When Ba2ScO4 [I4/mmm] is calculated with HSE06 hybrid DFT, the calculated bandgap energy is 0.0 eV. We ran GGA-PBEsol on the (10-10) surface of GaAl2C [P63/mmc] (7.9 Å film) and found that its calculated bandgap energy is 0.0 eV. When ZrNbNi2Ge4 [P4mm] is calculated with HSE06 hybrid DFT, the calculated bandgap energy is 0.0 eV. When the (010) surface of SrLaAgSe3 [P21/m] (8.5 Å film) is calculated with GGA-PBEsol, the calculated bandgap energy is 1.6 eV. We ran r2SCAN0 on In2Al2Ga2Te5Se [Cm] and found that its calculated bandgap energy is 2.5 eV. When the (010) facet of IrB [Pnma] (7.6 Å film) is calculated with GGA-PBEsol, the calculated bandgap energy is 0.0 eV. When the (100) facet of Hf2CN [P4/nmm] (9.7 Å film) is calculated with HSE03+SOC, the calculated bandgap energy is 0.0 eV. When the (010) facet of Pb4SnSe2Te3 [C2/m] (4.4 Å film) is calculated with HISS, the calculated bandgap energy is 1.9 eV. When GaAl3P3Bi [R3m] is calculated with HSE06 hybrid DFT, the calculated bandgap energy is 0.8 eV. We ran HSE12s on the (001) facet of PtCu2 [I41/amd] (5.6 Å film) and found that its calculated bandgap energy is 0.0 eV. When Y3RuIn3Ge2 [P-62m] is calculated with r2SCAN meta-GGA, the calculated bandgap energy is 0.0 eV. When MgMnF4 [C2/c] is calculated with HSE06 hybrid DFT, the calculated bandgap energy is 5.3 eV. When the (11-20) surface of BaPdNiGa [R3m] (6.4 Å film) is calculated with DFT-LDA, the calculated bandgap energy is 0.0 eV. When the (111) surface of Mg8SiSn3 [Pm-3m] (7.7 Å film) is calculated with HISS, the calculated bandgap energy is 1.0 eV. We ran r2SCAN+D3(BJ) on the (0001) facet of HfPd3 [R-3m] (18.3 Å film) and found that its calculated bandgap energy is 0.0 eV. When PtSSe [P-3m1] is calculated with HSE06+D3(BJ), the calculated bandgap energy is 0.3 eV.